Calculated properties

Within r2SCAN+rVV10, a C atom (in C7H9MgO3; bonded to H, O and 2 C) of the adsorbed product of the step O-Mg(EtCp)* + O3 → O-Mg(EtCpO3)* (earlier: Mg(EtCp)2 binds at O-H and loses EtCp as EtCpH) on silanol-terminated SiO$_2$ (α-cristobalite, (101) face) with 4.9 single ≡Si–OH sites per nm² (coverage 0.61 per nm²) (remark: the product may have lower forms) is found to have a d_C-H of 1.10 angstrom, a d_C-O of 1.44 angstrom, a smallest bond length d(C–C) of 1.50 angstrom, a longest C–C bond of 1.58 angstrom and a vertical offset Δz from the highest non-H atom of the pre-adsorption surface of 2.2 angstrom.